formula & space group & system & functional & remark & result \\
\hline
Mg2Cd2S3Te & P3m1 & (11-20) surface, 8.4 Å film & r2SCAN meta-GGA & - & surface energy 0.4 J/m2 \\
LiFeW₂O₈ & C2/c, #15 & neutral point defect V_O (site 3 of 4), simulation box of 48 atoms & r2SCAN meta-GGA & not the ground state & largest shift of a host atom 0.506 Å \\